Calculated properties

[DFT-r2SCAN] rhombohedral Li3Cs3As2 (R-3m, no. 166): volume per atom = 34.1 Å³/atom
[rev-vdW-DF2] triclinic C8H8O2Te2 (P-1, no. 2), +1% (001) biaxial strain: theoretical Eg = 0.65 eV
[DFT-r2SCAN] tetragonal Al4CuMo5 (P4/mmm, no. 123): calculated density = 7.273 g/cm³, mean NN distance = 2.699 Å, cell length a = 2.699 Å, unit cell dimension c = 20.41 Å, ⟨d⟩ from the Mo site to its 12 NNs = 2.763 Å
[HSEsol] monoclinic RhLiSi2 (P21/m, no. 11): volume per atom = 13.8 Å³/atom
[DFT-HSE06] Pb3SnS2Se2 (Pmm2), +0.5% uniaxial strain along [100]: volume per atom = 27.7 Å³/atom
[DFT-r2SCAN] Fe5Si (C2/m), no spin: average DOS within approximately ±0.2 eV of the Fermi level = 1.500 states/eV per atom, total energy with respect to the ferromagnetically initialised solution = 716.5 meV per Fe atom
[WC] rhombohedral KGdSe2 (R-3m, no. 166): theoretical Eg = 1.32 eV
[BEEF-vdW] RhIn2 (Fm-3m): E_form = -0.26 eV per atom
[MACE-MPA-0 (machine-learned potential)] monoclinic Al5InP5Sb (Cm, no. 8): volume per atom = 22.9 Å³/atom
[DFT (LDA)] trigonal AlInN2 (P3m1, no. 156): volume per atom = 12.7 Å³/atom
[DFT-r2SCAN] tetragonal Co2RuTa (P4/mmm, no. 123), +2.4% [100] uniaxial strain, lateral dimensions fixed: average DOS within approximately ±0.2 eV of the Fermi level = 0.930 states/eV per atom, avg. Fermi velocity vF = 3.328 10⁵ m/s, E(ε) − E(0) = 8.483 meV per atom, uniaxial tensile stress (negative in compression) = 8.957 GPa
[DFT (LDA)] trigonal ZrW3S7Te (P3m1, no. 156), at 4 GPa (remark: doubtful: the average over energy may be far from the value at the Fermi level itself, and can even change the other way): average DOS within approximately ±0.4 eV of the Fermi level = 0.158 states/eV per atom